Mo(110)-(2×1) with 0.5 ML of O in threefold hollow sites, surface Mo atom (bonded to 14 Mo, and to N of the adsorbate; 3.3 Å below the adsorbate-free surface's top heavy atom) beside reacted NF3 (split into N (on Mo) and 3 × F (on Mo)), coverage = 0.89/nm2 by r²SCAN+rVV10 (remark: other products may be lower) => Mo-Mo bond length (min) 2.68 Å, longest Mo-Mo bond distance 3.23 Å, Mo–N bond length to the adsorbate 2.17 Å